DFT results

compound & space group & case & method & remark & highest optical phonon frequency at Γ [cm-1] \\
\hline
B3N2As & I-4m2 & +2.25% strain applied along the [110] axis & r2SCAN & without LO-TO splitting & 996 \\